Si [Fd-3m], ordered alloy with Sn on 1 of 16 Si sites, neutral Si15Sn cell of symmetry F-43m, in shear on (111) along [11-2], other stresses relaxed
functional: r2SCAN meta-GGA
length of the most stretched Si–Sn bond at 0% shear strain: 2.505 angstrom
length of the most stretched Si–Sn bond at 1.4% shear strain: 2.508 angstrom
length of the most stretched Si–Sn bond at 3.5% shear strain: 2.512 angstrom
length of the most stretched Si–Sn bond at 7% shear strain: 2.517 angstrom
length of the most stretched Si–Sn bond at 10.5% shear strain: 2.525 angstrom
length of the most stretched Si–Sn bond at 14% shear strain: 2.530 angstrom